Relaxed structures from a DFT study of these cases:
- B on C's site with added H near the interface of SiO2 on 4H-SiC(11-20)
- B on C's site near the interface of SiO2 on 4H-SiC(11-20)

They can include metastable forms and reference structures, such as a clean host or a free molecule. Learned potentials proposed many of the starting structures, and made any amorphous part.

A periodic cell (BC79H5O57Si106, charge +1, net moment 1 μB), relaxed in r2SCAN:
248
Lattice="10.6618 0 0 0 10.0772 0 0.455 0.5969 26.1351" pbc="T T T"
C 8.099 2.116 0.516
Si 2.8 0.161 0.612
C 2.819 2.082 0.579
C 6.414 9.522 0.61
Si 8.115 0.215 0.706
Si 4.566 5.192 0.709
C 4.548 7.081 0.654
C 10.047 7.225 0.738
Si 6.339 7.626 0.653
Si 1.015 2.637 0.759
Si 6.326 2.727 0.759
C 0.928 4.533 0.769
C 6.331 4.599 0.806
Si 9.916 5.356 0.773
C 1.083 9.518 0.751
Si 1.172 7.673 0.879
Si 9.016 2.732 2.125
Si 0.121 0.175 2.215
Si 5.443 0.153 2.152
Si 3.693 2.672 2.174
C 3.679 4.555 2.232
C 7.266 7.11 2.215
Si 3.714 7.715 2.239
Si 9.041 7.774 2.225
C 3.67 9.62 2.188
C 9.009 9.661 2.223
C 5.457 2.041 2.251
C 0.114 2.059 2.255
C 9.022 4.623 2.26
Si 1.906 5.165 2.276
Si 7.244 5.226 2.296
C 1.979 7.035 2.365
Si 2.795 0.17 3.736
Si 8.122 0.197 3.749
C 2.788 2.061 3.733
C 8.128 2.09 3.714
C 6.352 9.618 3.719
Si 1.007 2.682 3.783
Si 6.346 2.684 3.772
C 1.01 4.563 3.811
C 6.343 4.574 3.806
Si 4.572 5.201 3.77
Si 9.904 5.215 3.795
C 4.607 7.101 3.766
C 9.909 7.116 3.778
Si 1.029 7.721 3.812
Si 6.374 7.734 3.753
C 1.022 9.611 3.758
Si 0.127 0.169 5.297
Si 5.458 0.168 5.274
C 0.122 2.06 5.319
C 5.457 2.061 5.31
Si 3.679 2.684 5.28
Si 9.011 2.694 5.281
C 3.68 4.574 5.311
C 9.012 4.581 5.326
Si 1.907 5.204 5.327
Si 7.237 5.209 5.325
C 1.916 7.1 5.34
C 7.248 7.105 5.304
Si 3.693 7.725 5.289
Si 9.018 7.735 5.305
C 3.683 9.613 5.284
C 9.008 9.626 5.295
Si 2.792 0.169 6.821
Si 8.121 0.173 6.83
C 2.789 2.062 6.827
C 8.119 2.067 6.833
Si 6.343 2.687 6.845
Si 4.572 5.204 6.842
C 4.58 7.099 6.824
C 9.907 7.106 6.848
Si 6.354 7.728 6.831
C 1.014 9.616 6.845
C 6.345 9.616 6.828
Si 1.011 2.687 6.851
C 1.015 4.574 6.867
C 6.346 4.575 6.863
Si 9.903 5.21 6.852
Si 1.02 7.728 6.854
Si 3.686 7.724 8.339
C 5.452 2.062 8.393
C 10.78 2.065 8.401
Si 3.674 2.685 8.363
Si 9.006 2.69 8.375
C 3.682 4.572 8.387
C 9.012 4.577 8.391
Si 1.906 5.206 8.395
Si 7.239 5.208 8.388
C 1.912 7.103 8.392
C 7.244 7.102 8.375
Si 9.016 7.729 8.375
C 3.679 9.612 8.369
C 9.007 9.618 8.377
Si 5.457 10.244 8.368
Si 10.782 10.25 8.379
C 2.775 2.058 9.895
C 8.115 2.064 9.927
Si 1.002 2.691 9.941
Si 6.341 2.687 9.929
C 1.016 4.576 9.942
C 6.353 4.575 9.94
Si 4.576 5.189 9.921
Si 9.904 5.208 9.918
C 4.598 7.084 9.858
C 9.907 7.102 9.914
Si 1.007 7.729 9.912
Si 6.373 7.725 9.908
C 1.004 9.621 9.928
C 6.343 9.613 9.92
Si 8.122 10.245 9.913
Si 2.777 10.252 9.894
Si 3.668 7.753 11.287
Si 3.656 2.66 11.427
C 1.909 7.107 11.439
C 3.672 9.617 11.438
C 5.437 2.061 11.483
C 10.769 2.078 11.518
Si 8.997 2.693 11.46
C 3.676 4.536 11.458
C 9.024 4.579 11.464
Si 1.918 5.205 11.472
Si 7.244 5.206 11.472
C 7.282 7.106 11.453
Si 9.053 7.731 11.457
C 9.007 9.62 11.458
Si 5.446 10.251 11.451
Si 10.781 10.255 11.473
C 2.733 2.015 12.925
H 3.524 7.457 12.93
C 8.082 2.045 13.007
Si 6.329 2.671 13.026
C 6.365 4.546 13.037
Si 4.559 5.068 13.042
Si 9.942 5.226 12.98
B 4.625 7.024 12.953
C 9.956 7.109 13.012
Si 1.072 7.738 13.023
Si 6.415 7.784 12.968
C 0.999 9.611 13.023
C 6.317 9.658 13
Si 2.761 10.213 12.991
Si 8.101 10.233 12.992
Si 1.011 2.723 13.066
C 1.079 4.623 13.059
Si 3.535 2.551 14.467
Si 8.968 2.735 14.457
C 9.027 4.612 14.492
Si 7.275 5.29 14.508
C 7.263 7.154 14.526
Si 9.028 7.694 14.541
C 3.72 9.534 14.548
C 8.991 9.552 14.476
Si 10.695 10.226 14.521
C 5.349 2.012 14.611
C 10.714 2.041 14.595
C 3.692 4.433 14.638
Si 1.975 5.303 14.628
C 2.071 7.207 14.6
Si 3.886 7.637 14.625
Si 5.497 10.194 14.611
H 8.505 9.935 15.382
H 2.865 1.98 15.653
O 3.059 9.454 15.835
O 5.501 2.661 15.881
O 0.945 5.038 15.851
O 6.414 4.982 15.865
Si 10.001 5.305 15.94
O 9.716 6.923 15.864
O 4.789 7.263 15.938
O 6.238 9.448 15.867
O 0.558 9.509 15.893
O 8.442 2.328 15.971
O 0.327 2.428 16.002
Si 4.973 4.258 16.023
Si 6.356 7.803 16.043
Si 1.725 8.403 16.009
Si 9.67 2.788 16.965
O 9.579 4.411 17.235
O 1.628 7.611 17.39
O 4.346 4.575 17.451
O 7.047 7.464 17.462
O 9.671 2.036 18.354
Si 4.555 4.272 19.025
Si 1.735 7.798 18.998
Si 7.212 8.109 18.96
O 8.637 8.887 19.007
O 5.877 9.014 19.132
O 3.317 8.042 19.213
O 3.981 2.818 19.324
O 6.127 4.308 19.365
O 0.655 8.939 19.395
O 3.768 10.432 19.62
Si 9.32 2.107 19.934
O 3.764 5.347 19.902
O 1.406 6.475 19.873
Si 4.433 9.008 19.859
Si 9.856 9.218 20.046
O 7.767 2.436 20.165
O 7.237 7.069 20.183
Si 3.304 1.721 20.267
O 1.708 1.947 20.257
O 9.704 0.668 20.512
O 10.186 3.217 20.718
Si 6.876 3.678 20.662
Si 2.48 5.694 20.819
Si 1.001 2.957 21.307
O 1.784 4.367 21.393
O 7.748 4.836 21.351
O 9.738 8.383 21.41
O 4.621 8.623 21.413
Si 7.196 6.323 21.622
O 5.787 3.229 21.743
O 3.706 1.754 21.827
O 3.032 6.598 22.047
O 5.673 6.336 22.181
Si 4.429 7.352 22.397
Si 4.997 2.191 22.676
O 1.004 2.286 22.788
O 8.133 6.971 22.766
Si 8.996 8.334 22.838
O 5.907 0.91 22.98
O 7.992 9.558 23.136
Si 7.197 0.651 23.919
O 8.08 2.017 23.921
O 4.429 7.893 23.913
O 4.543 2.894 24.044
O 10.039 3.772 24.044
O 10.146 8.268 23.978
Si 0.854 3.126 24.16
O 2.222 4.012 24.333
O 7.586 4.555 24.43
Si 8.642 3.299 24.737
Si 3.636 3.665 25.117
Si 3.964 8.353 25.376
Si 10.304 8.98 25.409
O 6.474 10.47 25.378
O 4.312 5.096 25.525
Si 7.764 5.794 25.494
O 7.445 7.419 25.46
O 0.969 9.956 25.526
O 3.871 9.992 25.476
O 9.148 10.113 25.523
O 0.753 2.448 25.634
H 6.01 2.878 25.734
O 9.373 5.652 25.673
O 2.474 7.744 25.698
H 1.91 5.527 26.034

A periodic cell (BC79H5O57Si106, charge +1, net moment 1 μB), relaxed in r2SCAN:
248
Lattice="10.6618 0 0 0 10.0772 0 0.455 0.5969 26.1351" pbc="T T T"
C 8.104 2.124 0.516
Si 2.805 0.168 0.611
C 2.824 2.089 0.58
C 6.42 9.53 0.608
Si 8.12 0.223 0.704
Si 4.572 5.199 0.708
C 4.553 7.088 0.653
C 10.051 7.232 0.737
Si 6.344 7.635 0.652
Si 1.02 2.645 0.761
Si 6.331 2.735 0.758
C 0.933 4.541 0.771
C 6.337 4.607 0.806
Si 9.921 5.364 0.773
C 1.087 9.525 0.75
Si 1.176 7.681 0.88
Si 9.021 2.74 2.125
Si 0.126 0.183 2.214
Si 5.449 0.162 2.151
Si 3.698 2.68 2.174
C 3.685 4.563 2.232
C 7.271 7.119 2.214
Si 3.72 7.724 2.237
Si 9.047 7.782 2.224
C 3.676 9.628 2.188
C 9.015 9.669 2.223
C 5.462 2.05 2.252
C 0.119 2.067 2.257
C 9.027 4.631 2.261
Si 1.912 5.174 2.277
Si 7.25 5.235 2.296
C 1.984 7.044 2.367
Si 2.802 0.179 3.734
Si 8.128 0.206 3.748
C 2.794 2.071 3.733
C 8.134 2.099 3.716
C 6.358 9.627 3.719
Si 1.012 2.691 3.784
Si 6.352 2.693 3.772
C 1.016 4.572 3.812
C 6.349 4.583 3.807
Si 4.578 5.21 3.769
Si 9.91 5.224 3.795
C 4.614 7.11 3.764
C 9.916 7.125 3.78
Si 1.036 7.73 3.813
Si 6.381 7.743 3.752
C 1.028 9.62 3.759
Si 0.133 0.179 5.297
Si 5.466 0.179 5.273
C 0.128 2.069 5.321
C 5.464 2.071 5.311
Si 3.685 2.694 5.279
Si 9.016 2.704 5.282
C 3.687 4.584 5.311
C 9.018 4.591 5.327
Si 1.913 5.212 5.327
Si 7.243 5.219 5.325
C 1.925 7.108 5.345
C 7.256 7.115 5.304
Si 3.702 7.736 5.286
Si 9.026 7.745 5.306
C 3.69 9.624 5.283
C 9.015 9.636 5.297
Si 2.8 0.181 6.818
Si 8.13 0.184 6.832
C 2.795 2.074 6.828
C 8.126 2.077 6.836
Si 6.349 2.698 6.846
Si 4.579 5.216 6.841
C 4.591 7.111 6.82
Si 6.366 7.74 6.83
C 1.023 9.625 6.847
C 6.354 9.627 6.829
Si 1.016 2.695 6.852
C 1.02 4.584 6.868
C 6.352 4.588 6.864
Si 9.907 5.219 6.854
C 9.918 7.116 6.853
Si 1.029 7.738 6.857
Si 3.699 7.741 8.329
C 5.458 2.077 8.395
C 10.784 2.068 8.402
Si 3.68 2.7 8.362
Si 9.008 2.699 8.38
C 3.687 4.587 8.389
C 9.015 4.589 8.394
Si 1.912 5.21 8.394
Si 7.241 5.218 8.392
C 1.928 7.11 8.402
C 7.262 7.114 8.377
Si 9.036 7.74 8.383
C 3.686 9.627 8.364
C 9.016 9.627 8.383
Si 5.465 10.26 8.367
Si 10.789 10.255 8.38
C 4.604 7.106 9.838
C 2.779 2.077 9.894
C 8.117 2.078 9.929
Si 1 2.687 9.94
Si 6.342 2.703 9.935
C 1.007 4.571 9.931
C 6.35 4.592 9.942
Si 4.573 5.206 9.927
Si 9.901 5.215 9.924
C 9.944 7.113 9.935
Si 6.393 7.74 9.905
Si 1.042 7.75 9.908
C 1.02 9.628 9.939
C 6.348 9.63 9.921
Si 2.787 10.277 9.884
Si 8.127 10.26 9.918
Si 3.845 7.847 11.317
Si 3.657 2.671 11.436
C 7.294 7.118 11.445
C 3.672 9.669 11.43
C 5.442 2.087 11.489
C 10.768 2.084 11.517
Si 8.996 2.703 11.468
C 3.664 4.558 11.466
C 9.021 4.59 11.467
Si 1.877 5.135 11.471
Si 7.24 5.221 11.477
C 1.869 7.066 11.509
Si 9.054 7.747 11.466
C 9.009 9.632 11.463
Si 5.467 10.283 11.46
Si 10.776 10.265 11.477
H 2.759 6.932 12.207
C 2.726 2.024 12.926
B 4.646 7.065 12.872
C 8.086 2.066 13.007
C 6.36 4.576 13.039
Si 9.921 5.23 12.992
C 9.918 7.115 13.032
Si 6.429 7.784 12.984
C 0.985 9.621 13.025
C 6.329 9.67 13
Si 2.749 10.224 12.987
Si 8.1 10.25 13.002
Si 1.002 2.715 13.078
Si 6.326 2.69 13.053
C 1.055 4.61 13.066
Si 4.545 5.092 13.058
Si 0.997 7.758 13.076
Si 3.545 2.553 14.472
Si 8.962 2.744 14.465
C 9.015 4.62 14.504
Si 7.264 5.308 14.522
C 7.265 7.168 14.546
Si 3.843 7.628 14.506
C 3.721 9.531 14.495
C 8.988 9.566 14.493
Si 10.69 10.236 14.538
C 5.346 2.031 14.588
C 10.707 2.046 14.608
C 3.682 4.447 14.638
Si 1.96 5.294 14.631
C 2.034 7.188 14.569
Si 9.009 7.709 14.574
Si 5.473 10.215 14.597
H 8.494 9.954 15.393
H 2.853 1.99 15.647
O 4.747 7.251 15.834
O 3.084 9.406 15.792
O 5.459 2.67 15.902
O 0.934 5.031 15.855
O 6.402 4.997 15.872
O 9.72 6.932 15.883
O 0.588 9.504 15.889
O 6.191 9.455 15.861
O 8.432 2.337 15.978
O 0.319 2.43 16.017
Si 4.966 4.259 16.032
Si 9.992 5.312 15.952
Si 6.298 7.808 16.023
Si 1.74 8.378 15.991
Si 9.659 2.795 16.973
O 9.569 4.418 17.245
O 1.65 7.595 17.375
O 4.334 4.6 17.457
O 6.965 7.471 17.458
O 9.659 2.043 18.362
Si 4.548 4.272 19.024
Si 1.735 7.788 18.985
Si 7.179 8.114 18.951
O 8.621 8.867 18.987
O 3.316 8.033 19.214
O 5.866 9.044 19.151
O 3.98 2.812 19.312
O 6.121 4.305 19.362
O 0.639 8.92 19.369
O 3.726 10.426 19.622
Si 9.307 2.098 19.941
O 3.758 5.331 19.922
O 1.403 6.467 19.863
Si 4.417 9.015 19.865
Si 9.842 9.2 20.025
O 7.755 2.431 20.176
O 7.208 7.073 20.175
Si 3.293 1.727 20.263
O 1.699 1.964 20.257
O 9.69 0.65 20.496
O 10.167 3.202 20.739
Si 6.869 3.682 20.662
Si 2.469 5.693 20.823
Si 0.989 2.961 21.316
O 7.74 4.846 21.345
O 1.759 4.377 21.407
O 9.73 8.375 21.397
O 4.604 8.631 21.419
Si 7.181 6.331 21.615
O 5.781 3.241 21.748
O 3.705 1.761 21.821
O 3.018 6.604 22.049
O 5.66 6.339 22.18
Si 4.417 7.355 22.398
Si 4.994 2.196 22.674
O 1.007 2.284 22.796
O 8.118 6.982 22.759
Si 8.992 8.338 22.828
O 5.907 0.917 22.977
O 7.997 9.569 23.13
Si 7.199 0.658 23.915
O 8.082 2.025 23.921
O 4.426 7.894 23.915
O 4.54 2.893 24.046
O 10.044 3.778 24.045
O 10.142 8.274 23.971
Si 0.858 3.13 24.163
O 2.225 4.018 24.336
O 7.591 4.563 24.43
Si 8.645 3.306 24.735
Si 3.64 3.671 25.117
Si 3.967 8.359 25.376
Si 10.308 8.986 25.402
O 6.478 10.475 25.375
O 4.318 5.101 25.525
Si 7.769 5.801 25.493
O 7.451 7.426 25.46
O 0.974 9.96 25.524
O 3.875 9.998 25.476
O 9.154 10.12 25.522
O 0.757 2.455 25.638
H 6.014 2.886 25.735
O 9.379 5.659 25.674
O 2.478 7.749 25.702
H 1.915 5.534 26.035

A periodic cell (BC79H5O57Si106, charge +1, net moment 1 μB), relaxed in r2SCAN:
248
Lattice="10.6618 0 0 0 10.0772 0 0.455 0.5969 26.1351" pbc="T T T"
C 8.1 2.126 0.514
Si 2.801 0.171 0.612
C 2.819 2.091 0.581
C 6.417 9.531 0.609
Si 8.117 0.224 0.704
Si 4.568 5.201 0.703
C 4.55 7.091 0.653
C 10.048 7.235 0.735
Si 6.341 7.636 0.653
Si 1.016 2.648 0.761
Si 6.327 2.737 0.757
C 0.929 4.544 0.766
C 6.333 4.609 0.803
Si 9.917 5.366 0.77
C 1.084 9.528 0.75
Si 1.173 7.683 0.877
Si 9.017 2.743 2.124
Si 0.122 0.186 2.214
Si 5.445 0.163 2.151
Si 3.694 2.682 2.173
C 3.68 4.565 2.224
C 7.267 7.12 2.214
Si 3.715 7.726 2.238
Si 9.043 7.784 2.223
C 3.672 9.63 2.188
C 9.011 9.671 2.222
C 0.115 2.069 2.255
C 5.458 2.051 2.25
C 9.023 4.633 2.256
Si 1.907 5.176 2.272
Si 7.245 5.237 2.293
C 1.98 7.046 2.363
Si 2.797 0.181 3.735
Si 8.124 0.209 3.748
C 2.789 2.072 3.732
C 8.129 2.101 3.713
C 6.353 9.629 3.719
Si 1.008 2.693 3.782
Si 6.348 2.695 3.771
C 1.011 4.574 3.805
C 6.344 4.585 3.803
Si 4.573 5.213 3.759
Si 9.905 5.226 3.791
C 4.608 7.112 3.764
C 9.91 7.128 3.776
Si 1.03 7.733 3.809
Si 6.375 7.745 3.752
C 1.024 9.622 3.757
Si 0.129 0.181 5.296
Si 5.461 0.18 5.274
C 0.124 2.071 5.319
C 5.46 2.073 5.311
Si 3.681 2.695 5.277
Si 9.013 2.706 5.28
C 3.68 4.585 5.293
C 9.012 4.593 5.321
Si 1.906 5.216 5.318
Si 7.238 5.222 5.321
C 1.916 7.112 5.338
C 7.248 7.118 5.304
Si 3.694 7.738 5.289
Si 9.018 7.747 5.304
C 3.685 9.626 5.283
C 9.009 9.638 5.295
Si 2.795 0.18 6.821
Si 8.125 0.186 6.831
C 2.791 2.072 6.827
C 8.123 2.079 6.834
Si 1.013 2.698 6.849
Si 6.347 2.699 6.846
Si 4.572 5.22 6.813
Si 9.901 5.223 6.846
C 4.579 7.114 6.825
C 9.907 7.119 6.848
Si 6.354 7.741 6.832
C 1.017 9.628 6.844
C 6.348 9.629 6.83
C 1.012 4.586 6.857
C 6.345 4.589 6.859
Si 1.021 7.74 6.852
C 3.675 4.581 8.34
Si 3.687 7.741 8.349
C 5.46 2.077 8.399
C 10.787 2.077 8.402
Si 3.68 2.695 8.358
Si 9.01 2.701 8.377
C 9.008 4.589 8.385
Si 1.899 5.222 8.378
Si 7.24 5.223 8.384
C 1.912 7.116 8.389
C 7.242 7.117 8.38
Si 9.016 7.744 8.376
C 3.683 9.63 8.371
C 9.011 9.632 8.379
Si 5.462 10.257 8.373
Si 10.788 10.262 8.379
Si 4.585 5.215 9.824
C 2.792 2.085 9.909
C 8.125 2.077 9.932
Si 1.008 2.7 9.942
Si 6.35 2.697 9.938
C 0.995 4.585 9.92
C 6.351 4.589 9.943
Si 9.891 5.223 9.91
C 4.585 7.104 9.871
C 9.912 7.117 9.913
Si 1.018 7.746 9.911
Si 6.364 7.738 9.917
C 1.015 9.638 9.928
C 6.349 9.628 9.927
Si 2.791 10.265 9.902
Si 8.129 10.257 9.918
C 3.615 4.547 11.324
Si 3.688 2.664 11.448
Si 1.859 5.227 11.44
C 1.901 7.115 11.441
Si 3.671 7.748 11.389
C 3.68 9.635 11.446
C 5.462 2.08 11.505
C 10.785 2.091 11.521
Si 9.011 2.704 11.467
C 9.028 4.592 11.468
Si 7.249 5.228 11.476
C 7.295 7.118 11.453
Si 9.065 7.747 11.46
C 9.02 9.633 11.462
Si 5.46 10.256 11.466
Si 10.792 10.267 11.472
H 4.071 5.417 11.87
C 2.756 2.039 12.939
B 4.674 7.043 12.896
C 8.112 2.06 13.012
Si 9.953 5.241 12.984
C 9.964 7.121 13.016
Si 1.081 7.745 13.011
Si 6.454 7.781 13
C 1.011 9.623 13.018
C 6.348 9.664 13.01
Si 2.769 10.228 12.982
Si 8.122 10.243 13.002
Si 1.028 2.729 13.072
Si 6.355 2.666 13.069
C 1.094 4.626 13.055
C 6.419 4.553 13.076
Si 4.727 5.168 13.384
Si 3.575 2.53 14.491
Si 8.998 2.737 14.463
C 9.07 4.615 14.509
Si 3.858 7.663 14.523
C 3.743 9.546 14.502
C 9.018 9.565 14.49
Si 10.722 10.232 14.525
C 5.377 2.02 14.611
C 10.74 2.045 14.607
Si 1.982 5.312 14.624
Si 7.34 5.302 14.557
C 2.065 7.191 14.563
C 7.312 7.16 14.558
Si 9.062 7.708 14.562
Si 5.499 10.208 14.606
C 3.708 4.423 14.71
H 8.528 9.946 15.395
H 2.875 1.977 15.666
O 4.787 7.251 15.828
O 3.114 9.385 15.808
O 5.5 2.635 15.941
O 0.98 5.024 15.861
O 6.44 4.974 15.885
O 9.77 6.93 15.876
O 0.617 9.508 15.883
O 6.223 9.452 15.868
O 8.458 2.343 15.975
O 0.346 2.426 16.02
Si 10.041 5.311 15.956
Si 6.338 7.808 16.029
Si 1.754 8.369 15.987
Si 5.021 4.214 16.099
Si 9.685 2.795 16.974
O 9.606 4.419 17.247
O 1.661 7.585 17.372
O 4.377 4.595 17.499
O 6.992 7.46 17.467
O 9.661 2.044 18.363
Si 1.75 7.777 18.981
Si 7.195 8.105 18.961
O 8.633 8.863 18.996
Si 4.575 4.264 19.068
O 3.332 8.022 19.206
O 5.879 9.034 19.151
O 4.007 2.801 19.334
O 6.149 4.298 19.392
O 0.654 8.908 19.369
O 3.733 10.416 19.622
Si 9.323 2.093 19.945
O 1.422 6.456 19.861
Si 4.428 9.006 19.863
O 3.779 5.325 19.953
Si 9.86 9.194 20.029
O 7.772 2.418 20.203
O 7.22 7.062 20.183
Si 3.305 1.715 20.273
O 1.714 1.964 20.259
O 9.718 0.647 20.494
O 10.183 3.203 20.734
Si 6.891 3.67 20.694
Si 2.479 5.691 20.838
Si 1.001 2.958 21.319
O 1.768 4.375 21.417
O 7.756 4.84 21.373
O 9.743 8.37 21.4
O 4.613 8.624 21.417
Si 7.19 6.326 21.628
O 3.712 1.745 21.83
O 5.789 3.233 21.765
O 3.022 6.608 22.06
O 5.667 6.337 22.188
Si 4.425 7.355 22.404
Si 4.998 2.184 22.686
O 1.009 2.279 22.797
O 8.125 6.986 22.767
Si 9.002 8.34 22.831
O 5.912 0.905 22.982
O 8.008 9.573 23.125
Si 7.206 0.655 23.918
O 8.08 2.028 23.919
O 4.433 7.902 23.917
O 10.042 3.777 24.041
O 10.15 8.277 23.973
O 4.536 2.883 24.052
Si 0.856 3.129 24.164
O 2.223 4.016 24.334
O 7.589 4.565 24.428
Si 8.643 3.308 24.736
Si 3.636 3.67 25.119
Si 3.965 8.365 25.378
Si 10.306 8.99 25.405
O 6.479 10.473 25.375
O 4.316 5.102 25.518
Si 7.766 5.804 25.492
O 7.448 7.429 25.46
O 0.97 9.966 25.524
O 3.873 10.004 25.476
O 9.149 10.123 25.519
O 0.753 2.456 25.638
H 6.011 2.886 25.734
O 9.376 5.662 25.669
O 2.476 7.755 25.697
H 1.91 5.535 26.029

A periodic cell (BC79H5O57Si106, charge +2), relaxed in r2SCAN:
248
Lattice="10.6618 0 0 0 10.0772 0 0.455 0.5969 26.1351" pbc="T T T"
C 8.093 2.119 0.514
Si 2.801 0.17 0.606
C 2.815 2.087 0.576
Si 6.335 7.625 0.649
C 6.408 9.526 0.601
Si 8.115 0.222 0.704
Si 4.56 5.195 0.701
C 4.542 7.085 0.652
C 10.042 7.227 0.739
C 1.077 9.523 0.744
Si 1.01 2.639 0.75
Si 6.321 2.73 0.753
C 0.922 4.536 0.768
C 6.325 4.602 0.801
Si 9.909 5.356 0.769
Si 1.166 7.666 0.879
Si 9.011 2.732 2.123
Si 0.115 0.176 2.221
Si 5.441 0.157 2.151
C 5.452 2.045 2.248
Si 3.687 2.675 2.169
C 3.674 4.559 2.23
C 7.262 7.112 2.213
Si 3.714 7.718 2.236
Si 9.037 7.774 2.227
C 3.665 9.622 2.185
C 9.006 9.663 2.225
C 0.11 2.059 2.251
C 9.017 4.623 2.259
Si 1.9 5.167 2.272
Si 7.237 5.227 2.29
C 1.976 7.039 2.365
Si 2.796 0.172 3.737
C 2.786 2.063 3.732
C 8.124 2.091 3.714
C 6.349 9.619 3.716
Si 8.118 0.199 3.752
Si 1.006 2.683 3.781
Si 6.342 2.686 3.77
C 1.007 4.564 3.81
C 6.339 4.575 3.804
Si 4.568 5.204 3.766
Si 9.901 5.216 3.793
C 4.604 7.102 3.764
C 9.908 7.116 3.777
Si 1.028 7.722 3.815
Si 6.371 7.734 3.754
C 1.022 9.612 3.756
Si 0.125 0.171 5.301
Si 5.456 0.169 5.276
C 0.12 2.06 5.319
C 5.455 2.06 5.309
Si 3.678 2.686 5.279
Si 9.009 2.696 5.28
C 3.679 4.574 5.31
C 9.009 4.58 5.325
Si 1.906 5.206 5.326
Si 7.235 5.211 5.322
C 1.916 7.1 5.34
C 7.247 7.105 5.302
Si 3.692 7.726 5.29
Si 9.017 7.734 5.308
C 3.683 9.614 5.284
C 9.007 9.625 5.293
Si 2.792 0.169 6.823
Si 8.121 0.173 6.834
C 2.789 2.061 6.827
C 8.119 2.065 6.833
Si 6.344 2.688 6.843
Si 4.572 5.206 6.84
C 4.581 7.099 6.823
C 9.908 7.106 6.847
Si 6.354 7.728 6.832
C 1.015 9.616 6.844
C 6.346 9.615 6.826
Si 1.012 2.688 6.85
C 1.015 4.574 6.867
C 6.346 4.575 6.862
Si 9.904 5.211 6.851
Si 1.021 7.727 6.856
Si 3.688 7.724 8.339
C 5.453 2.061 8.392
C 10.78 2.064 8.4
Si 3.676 2.686 8.362
Si 9.008 2.691 8.374
C 3.683 4.571 8.386
C 9.013 4.576 8.391
Si 1.908 5.207 8.395
Si 7.241 5.209 8.387
C 1.914 7.102 8.392
C 7.246 7.102 8.374
Si 9.018 7.728 8.377
C 3.681 9.612 8.368
C 9.009 9.617 8.377
Si 5.457 10.244 8.37
Si 10.783 10.25 8.382
C 2.776 2.057 9.894
C 8.117 2.062 9.926
Si 1.004 2.692 9.939
Si 6.345 2.688 9.926
C 1.018 4.575 9.942
C 6.355 4.574 9.939
Si 4.578 5.19 9.921
Si 9.906 5.209 9.919
C 4.601 7.083 9.856
C 9.91 7.101 9.914
Si 1.011 7.729 9.914
Si 6.376 7.724 9.909
C 1.007 9.62 9.928
C 6.346 9.612 9.919
Si 8.124 10.244 9.915
Si 2.778 10.252 9.897
Si 3.672 7.751 11.289
Si 3.659 2.661 11.425
C 1.913 7.106 11.44
C 3.675 9.616 11.437
C 5.439 2.06 11.483
C 10.772 2.077 11.519
Si 9 2.694 11.458
C 3.678 4.537 11.457
C 9.027 4.578 11.465
Si 1.921 5.206 11.473
Si 7.248 5.207 11.471
C 7.285 7.105 11.452
Si 9.057 7.731 11.46
C 9.01 9.619 11.457
Si 5.448 10.248 11.452
Si 10.785 10.254 11.476
C 2.738 2.013 12.926
H 3.537 7.488 12.942
C 8.083 2.042 13.01
Si 6.333 2.674 13.02
C 6.367 4.547 13.036
Si 4.562 5.07 13.045
Si 9.946 5.226 12.983
B 4.626 7.027 12.951
C 9.96 7.109 13.013
Si 1.078 7.737 13.027
Si 6.423 7.781 12.971
C 1.004 9.611 13.024
C 6.319 9.655 13
Si 2.768 10.21 12.994
Si 8.106 10.231 12.995
Si 1.014 2.725 13.065
C 1.083 4.623 13.06
Si 3.533 2.555 14.47
Si 8.971 2.737 14.461
C 9.032 4.612 14.493
Si 7.282 5.289 14.511
C 7.267 7.154 14.528
Si 9.034 7.693 14.546
C 8.993 9.553 14.478
Si 10.701 10.225 14.524
C 5.351 2.008 14.625
C 10.719 2.04 14.598
C 3.697 4.434 14.639
Si 1.98 5.305 14.632
C 2.075 7.21 14.603
Si 3.891 7.635 14.631
C 3.724 9.531 14.553
Si 5.505 10.188 14.618
H 8.51 9.938 15.384
H 2.867 1.982 15.657
O 3.06 9.468 15.836
O 5.514 2.661 15.876
O 0.95 5.037 15.852
O 6.42 4.977 15.865
Si 10.005 5.304 15.947
O 9.722 6.922 15.865
O 4.794 7.258 15.94
O 6.245 9.444 15.871
O 0.559 9.509 15.896
O 8.447 2.325 15.972
O 0.33 2.428 15.998
Si 4.975 4.262 16.029
Si 1.73 8.408 16.019
Si 6.362 7.799 16.052
Si 9.673 2.786 16.971
O 9.582 4.408 17.236
O 1.632 7.61 17.393
O 4.345 4.574 17.453
O 7.053 7.455 17.466
O 9.678 2.029 18.355
Si 4.554 4.269 19.029
Si 1.736 7.796 19.004
Si 7.214 8.107 18.966
O 8.638 8.885 19.007
O 5.876 9.01 19.127
O 3.319 8.034 19.216
O 3.983 2.811 19.317
O 6.126 4.308 19.365
O 0.656 8.937 19.396
O 3.764 10.426 19.623
Si 9.32 2.103 19.935
O 3.76 5.34 19.906
O 1.403 6.472 19.876
Si 4.434 9.004 19.86
Si 9.857 9.216 20.046
O 7.767 2.433 20.158
O 7.237 7.071 20.192
Si 3.3 1.718 20.262
O 1.706 1.948 20.251
O 9.703 0.665 20.517
O 10.183 3.215 20.718
Si 6.878 3.676 20.659
Si 2.477 5.691 20.822
Si 0.999 2.956 21.302
O 1.781 4.365 21.401
O 7.75 4.833 21.352
O 9.736 8.38 21.41
O 4.628 8.619 21.413
Si 7.196 6.318 21.625
O 5.792 3.224 21.744
O 3.7 1.76 21.823
O 3.032 6.596 22.049
O 5.675 6.33 22.19
Si 4.43 7.347 22.394
Si 4.992 2.191 22.67
O 0.999 2.282 22.786
O 8.133 6.964 22.775
Si 8.994 8.328 22.834
O 5.895 0.905 22.982
O 7.99 9.551 23.145
Si 7.189 0.649 23.909
O 8.075 2.013 23.924
O 4.428 7.892 23.913
O 4.541 2.893 24.043
O 10.034 3.775 24.043
O 10.145 8.267 23.978
Si 0.849 3.126 24.151
O 2.214 4.015 24.334
O 7.578 4.553 24.428
Si 8.636 3.299 24.726
Si 3.632 3.669 25.106
Si 3.958 8.356 25.368
Si 10.295 8.974 25.406
O 6.472 10.473 25.379
O 4.305 5.1 25.522
Si 7.758 5.797 25.483
O 7.441 7.422 25.459
O 0.965 9.961 25.538
O 3.865 9.996 25.473
O 9.155 10.119 25.528
O 0.748 2.448 25.629
H 6.006 2.873 25.73
O 9.367 5.657 25.67
O 2.467 7.751 25.697
H 1.902 5.529 26.03
